First-principles data

the reactant complex of the gas-phase ligand exchange Rh(MeCp)(chd) + Al(CH3)3 → Rh(CH3)(chd) + Al(MeCp)(CH3)2, singlet; chd: 1,3-cyclohexadiene by PW6B95-D3(BJ)//ωB97X-D3(BJ) (remark: not checked against measurements) → H − H(separated reactants) at 298 K -35.3 kJ/mol
entrance-channel complex of the gas-phase Ta(CH3)(NH2)2Cl2 + NH3 → Ta(NH2)3Cl2 + CH4 protolysis, spin singlet by PBE0-D3(BJ)//ωB97X-D3(BJ) (remark: not checked against measurements) → H − H(separated reactants) at 298 K -81.4 kJ/mol